O_i in a-In-Zn-O (In:Zn = 1:3), site geometry at q = 0: peroxide, O(1)–Zn 1.95 Å, O(1)–In 2.21 Å, O(2)–Zn 1.95, 2.06 Å
functional: HSE06
remark: a learned potential made the glass; not checked against measurements, and a related check on crystals missed; one site in one model; includes a lasting rearrangement of the glass
(0/-2) thermodynamic transition level above the valence band edge: 1.75 eV

Tl-doped SiGe (F-43m, 6.25% of Si sites substituted, 1.5×10²¹ cm⁻³), chemically ordered alloy, periodic neutral impurities, r2SCAN lattice of the undoped host, spin-orbit coupling neglected
functional: TASK on r²SCAN geometries
remark: not checked against measurements; the mass is rough, as the band is strongly mixed
relative band velocity at EF (doped/undoped, with the dopant-array band-folding correction): 0.96

uncharged aqueous species [FeCl(OH)(H2O)4], octahedral coordination, spin multiplicity 5
functional: ωB97M-V/SMD//B3LYP-D4 with no outer waters
HOMO eigenvalue: -8.173 eV
E_LUMO (possibly a diffuse state): 0.509 eV
continuum-model energy of solvation: -159.5 kJ mol⁻¹
dipole moment μ: 5.94 D

Al(C2H5)F2 adsorbed on the Al/Ni-terminated NiAl(110) surface
functional: rev-vdW-DF2
remark: this method missed its lab check
Ead (negative = bound): -1.82 eV
E_form using solid Al and CH4, HF and H2 gases as references: -3.08 eV

adsorbate layer of SiCl on CoSi2(111) with Si termination, cell cross-section 1.12 nm^2
functional: r²SCAN+rVV10//rev-vdW-DF2
remark: not checked against measurements
coverage-dependent average formation energy per adsorbate, θ = 0.9 nm⁻², relative to SiH4, HCl and H2 in the gas phase: -1.78 eV
coverage-dependent average formation energy per adsorbate, θ = 5.4 nm⁻², relative to SiH4, HCl and H2 in the gas phase: -1.82 eV
coverage-dependent average formation energy per adsorbate, θ = 8.1 nm⁻², relative to SiH4, HCl and H2 in the gas phase: -1.79 eV
coverage-dependent average formation energy per adsorbate, θ = 9.9 nm⁻², relative to SiH4, HCl and H2 in the gas phase: -1.24 eV

bare (0001)-oriented β-Si3N4 surface, band of the umbrella of CH3 bonded to N (4 modes per cell) at the reacting site after the step Hf(NEtMe)4 → Hf(NEtMe)3* + NEtMe*, supercell cross-section 1.5 nm²
functional: r²SCAN+rVV10
remark: such values missed their lab check in r2SCAN+rVV10; the product may have lower forms
intensity-weighted band centre (harmonic): 1429 cm^-1

gaseous Co(MeCp)2, name: bis(methylcyclopentadienyl)cobalt
functional: ωB97M-V//ωB97X-D3(BJ)
remark: the double hybrid and the other functionals disagree
vertical ionisation energy (VIE): 5.52 eV
adiabatic ionization energy: 5.34 eV

amorphous SiO2 surface with 1.4 free OH/nm², etch step (*O)SiF3 + HF(g) → *OH + SiF4(g) (HF breaking the last Si-O back bond, with a neighbouring group of the surface as the proton's relay; once the site has reacted with 2 HF), Si center with bond distances of 1.56, 1.57 and 1.58 Å to F and 1.59 Å to O before reaction, 1.59 Å bond cleaved, 1.45 nm² simulation cell
functional: HSE06-D3(BJ)//r²SCAN+rVV10 with a CCSD(T) cluster correction
remark: r2SCAN+rVV10 missed its lab check on barriers; a lower path may exist; one patch of a glass that a learned potential made; one site of one small amorphous model; the surface is metastable, as it has a lower form
activation energy from the adsorbed state: 2.15 eV
ETS (relative to separated reactants): 1.75 eV
E(TS) − E(adsorbed products): 1.98 eV

polar orthorhombic (Pca21) Hf0.5Zr0.5O2, (101) film at +2% biaxial strain, one quasi-random Hf16Zr16O64 cell
functional: r²SCAN+rVV10
volume per cation site: 34.26 Å3
⟨δ_polar⟩ of the anions from fluorite sites: 0.266 angstrom
average in-plane stress (positive = tensile, negative = compressive): 6.9 GPa

a-InGaZnO (In:Ga:Zn = 3:2:1), O atom (bonded to 3 In and 1 Ga at 1.94 to 2.24 Å), quenched structure 2, no defects
functional: LAK on r²SCAN geometries
remark: such values missed their lab check; a learned potential made the glass
oxygen-17 quadrupolar coupling C_Q: 2.20 MHz

appearance of Cl⁺ from gaseous MoF3Cl3 under electron impact (co-products: MoF3Cl2 + 2 e⁻)
functional: B2GP-PLYP-D3(BJ)//ωB97X-D3(BJ)
remark: not checked against measurements
Eth (thermochemical, 0 K): 14.71 eV

diamond cubic Si in Fd-3m, cubic, substitutional Pt (PtSi), defect charge of 0
functional: r2SCAN
remark: such values missed their lab check; the ground state's spin is unsure; one k-point can split like atoms by about 0.3 eV; the frozen core may make Si's shifts 10 to 20% too large
initial-state Si 2p core-level binding-energy shift relative to the perfect crystal, averaged over 2 atoms 4.0 Å from the defect center: -0.14 eV
initial-state ΔBE(Si 2p) vs. defect-free crystal (single atom at r = 4.1 Å from defect center): -0.17 eV